LAK run on YSc2Ga2N5 (R3m) finished: volume per atom = 11.5 Å3/atom